| formula | symmetry | functional | result |
|---|---|---|---|
| CaCeH5 | I41md, no. 109 | r2SCAN meta-GGA | nearest neighbours (Ca–H) 2.35 Å; nearest neighbours (Ce–H) 2.35 Å; nearest neighbours (H–H) 2.39 Å |
| Sc3CSe2 | C2/m, no. 12 | r2SCAN meta-GGA | nearest neighbours (Sc–C) 2.37 Å; nearest neighbours (Sc–Se) 2.62 Å |
| Y2AgZn16 | R3m, no. 160 | r2SCAN meta-GGA | nearest neighbours (Zn–Zn) 2.52 Å; nearest neighbours (Ag–Zn) 2.66 Å; nearest neighbours (Y–Zn) 3.02 Å; nearest neighbours (Y–Ag) 3.13 Å |
| Co2Pd3 | R-3m, no. 166 | r2SCAN meta-GGA | nearest neighbours (Co–Co) 2.44 Å; nearest neighbours (Co–Pd) 2.60 Å; nearest neighbours (Pd–Pd) 2.69 Å |
| YAgPd6O8 | Pm-3 | r2SCAN meta-GGA | nearest neighbours (Pd–O) 2.05 Å; nearest neighbours (Y–O) 2.39 Å; nearest neighbours (Ag–O) 2.62 Å |
| Ti5Mn4Ga | P4/mmm, no. 123 | r2SCAN meta-GGA | nearest neighbours (Ti–Mn) 2.53 Å; nearest neighbours (Ti–Ga) 2.72 Å |
| Cs2Ag2PuSe4 | C2/m, no. 12 | r²SCAN+rVV10 | nearest neighbours (Ag–Se) 2.63 Å; nearest neighbours (Pu–Se) 2.84 Å; nearest neighbours (Cs–Se) 3.59 Å |
| ZnCoF4 | C2/c, no. 15 | r²SCAN+U | nearest neighbours (Zn–F) 1.96 Å; nearest neighbours (Co–F) 2.01 Å |
| La4GeSbSe2 | P2/m, no. 10 | r²SCAN+rVV10 | nearest neighbours (La–Ge) 3.07 Å; nearest neighbours (La–Se) 3.09 Å; nearest neighbours (La–Sb) 3.16 Å |
| Ta6WRu3 | P21/m | r2SCAN meta-GGA | nearest neighbours (Ta–Ru) 2.69 Å; nearest neighbours (Ta–Ta) 2.75 Å; nearest neighbours (Ta–W) 2.75 Å |
| LaCeAsO2 | I4mm, no. 107 | r2SCAN meta-GGA | nearest neighbours (Ce–O) 2.28 Å; nearest neighbours (La–O) 2.39 Å; nearest neighbours (Ce–As) 3.30 Å |
| Zr4In2CN | P-3m1 | r2SCAN meta-GGA | nearest neighbours (Zr–N) 2.28 Å; nearest neighbours (Zr–C) 2.30 Å; nearest neighbours (Zr–In) 3.13 Å |
| LiGaH3 | P21/c, no. 14 | r2SCAN meta-GGA | nearest neighbours (Ga–H) 1.59 Å; nearest neighbours (Li–H) 1.89 Å |
| Y2IrGe2 | C2/m | r2SCAN meta-GGA | nearest neighbours (Ir–Ge) 2.49 Å; nearest neighbours (Y–Ir) 2.97 Å |
| ordered CsI0.6Br0.4 | C2/m, no. 12 | r²SCAN+rVV10 | nearest neighbours (Cs–Br) 3.64 Å; nearest neighbours (Cs–I) 3.79 Å |
| Hf3Zr3GaBi2 | P-62m, no. 189 | r2SCAN meta-GGA | nearest neighbours (Zr–Ga) 2.71 Å; nearest neighbours (Zr–Bi) 2.98 Å; nearest neighbours (Hf–Ga) 2.99 Å |
| ordered Hf0.5Zr0.5Ir | Cmcm, no. 63 | r2SCAN meta-GGA | nearest neighbours (Hf–Ir) 2.69 Å; nearest neighbours (Zr–Ir) 2.72 Å |
| EuHgGeSe4 | Ama2, no. 40 | r²SCAN+rVV10 | nearest neighbours (Ge–Se) 2.34 Å; nearest neighbours (Hg–Se) 2.57 Å; nearest neighbours (Eu–Se) 3.10 Å |
| MnPd6Au | P4/mmm, no. 123 | r2SCAN meta-GGA | nearest neighbours (Mn–Pd) 2.75 Å; nearest neighbours (Pd–Pd) 2.75 Å; nearest neighbours (Pd–Au) 2.77 Å |
| NiRhZn2 | P4/mmm | r2SCAN meta-GGA | nearest neighbours (Ni–Zn) 2.53 Å; nearest neighbours (Rh–Zn) 2.53 Å |
| Sc2Ni2Pt | P4/mbm, no. 127 | r2SCAN meta-GGA | nearest neighbours (Ni–Ni) 2.31 Å; nearest neighbours (Sc–Ni) 2.54 Å; nearest neighbours (Ni–Pt) 2.67 Å |
| LaAcS4 | Cm, no. 8 | r²SCAN+rVV10 | nearest neighbours (S–S) 2.12 Å; nearest neighbours (La–S) 2.86 Å; nearest neighbours (Ac–S) 2.93 Å |
| ThIBr | P21/m, no. 11 | r²SCAN+rVV10 | nearest neighbours (Th–Br) 3.03 Å; nearest neighbours (Th–I) 3.21 Å |
| Nb4Rh | Fmmm, no. 69 | r2SCAN meta-GGA | nearest neighbours (Nb–Rh) 2.67 Å; nearest neighbours (Nb–Nb) 2.82 Å |